DFT-PBE predicts that a wurtzite ZnO(10-10) slab (space group P6$_3$mc) (14.2 Å thin film) has a surface energy σ of 0.85 J m⁻². PBE+D3(BJ) predicts that a 2D sheet of orthorhombic BO$_2$N (space group Pmm2) (3 layers thick) (remark: doubtful) has a work function of 7.54 eV. HSE06@PBE predicts that a trigonal ordered Ga$_{0.5}$Al$_{0.5}$N(11-20) slab (space group P3m1) (7.9 Å thin film) has a computed lowest direct bandgap of 3.438 eV. DFT (r2SCAN) predicts that a neutral vacant O site (site 2 of 3) in orthorhombic NbTi$_3$O$_8$ (space group Cmmm) (24 atoms per supercell) has a mean outward NN displacement Δr around the defect of 0.346 angstrom and a maximum atomic displacement in the host lattice of 0.403 angstrom. Measurements on CsCl (Pm-3m) find a = 4.11 Å (CsCl type, 298 K). DFT (r2SCAN) predicts that α-CsCl has a cell length a of 4.140 angstrom. DFT-PBE predicts that orthorhombic MgNiF$_4$ (space group Cmmm) (remark: without LO-TO splitting) has a highest optical phonon frequency at Γ of 494 cm-1. PBE+D3(BJ) predicts that monoclinic TiMoS$_4$ (space group Pm) has a near-Fermi-level density of states (DOS, window half-width ≈ 0.2 eV) of 0.578 states/eV per atom. DFT (LDA) gives a Ge dopant on a P site (site 5 of 6) in triclinic InGa$_3$AlBP$_6$ (space group P1) (1 of 24 replaced) a computed largest energy gap near the Fermi level of 0.923 eV and a computed gap between the highest occupied and lowest unoccupied levels of 0.000 eV.